First-principles data

Compound	Symmetry	System	Functional	Remark	Result
ScPdIn₂(1 1 0) slab	C2/m	4.5 Å thin film	DFT-r2SCAN	-	average nearest-neighbor distance ⟨dNN⟩ 2.780 Å; geometric slab thickness excluding atomic radii 2.832 Å; shortest interatomic contact 2.612 Å
HfTiNbN3	P3m1	(11-20) surface, 9.3 Å film	DFT-r2SCAN	-	average nearest-neighbor distance ⟨dNN⟩ 2.073 Å; geometric slab thickness excluding atomic radii 7.840 Å; shortest interatomic contact 1.963 Å
palladium metaarsenate(112̄0) slab	P3̄1m	4.9 Å thin film	DFT-r2SCAN	-	average nearest-neighbor distance ⟨dNN⟩ 1.777 Å; geometric slab thickness excluding atomic radii 4.646 Å; shortest interatomic contact 1.690 Å
LiBa₂RuO₆(1 1 0) slab	Fm3̄m	5.6 Å thin film	DFT-r2SCAN	-	average nearest-neighbor distance ⟨dNN⟩ 2.022 Å; geometric slab thickness excluding atomic radii 5.109 Å; shortest interatomic contact 1.758 Å
LaGaAl3	I4mm	(100) surface, 10.6 Å film	DFT-r2SCAN	-	average nearest-neighbor distance ⟨dNN⟩ 2.728 Å; geometric slab thickness excluding atomic radii 8.913 Å; shortest interatomic contact 2.519 Å
V₂Ni₃(1 0 0) slab	Cmcm	19.0 Å thin film	DFT-r2SCAN	-	average nearest-neighbor distance ⟨dNN⟩ 2.441 Å; geometric slab thickness excluding atomic radii 17.81 Å; shortest interatomic contact 2.425 Å
Nb3VTe8	R-3m	sheet, 2 layers	rVV10	not the ground state	average nearest-neighbor distance ⟨dNN⟩ 2.802 Å; thickness excluding van der Waals radii 10.79 Å; average interlayer spacing 7.064 Å
Ta₁₁Nb(0 1 0) slab	Cmmm	20.9 Å thin film	DFT-r2SCAN	-	average nearest-neighbor distance ⟨dNN⟩ 2.817 Å; geometric slab thickness excluding atomic radii 18.53 Å; shortest interatomic contact 2.770 Å